DFT results

Q: What does HSE06@PBE give for a neutral S vacancy (site 3 of 3) in W2S3Se (P3m1) (24-atom cell)?
A: The calculated maximum gap around the Fermi energy is 0.803 eV and the calculated energy gap between occupied and unoccupied states is 0.803 eV.